Calculated properties

According to HSE06 on r2SCAN geometries, an O vacancy holding one H (charge 0; as H on metal; the missing O was bonded to 2 In and 1 Ga; nearest metals Ga at 1.8 Å, In at 2.2 Å, In at 2.4 Å, Ga at 3.3 Å and Zn at 3.3 Å) in amorphous InGaZnO4 of low density (4.75 g/cm³) (remark: not checked against measurements; a learned potential made the glass; it may ionize in a larger cell; this form is never the stable one in HSE06) has a standard deviation of the full EPR spectrum due to In, Ga and H hyperfine splittings of 132.7 mT, an rms width of the whole ESR spectrum from In, Ga and H hyperfine coupling with the dominant nucleus omitted of 95.4 mT and a fractional spin participation ratio in a supercell of approximately 170 atoms of 0.039.